Compound; Symmetry; Method; Energy above hull [meV/atom]; Cohesive energy [eV/atom]; Density [g/cm³]
YScN2; P4/mmm; r²SCAN; 97; 6.40; 5.12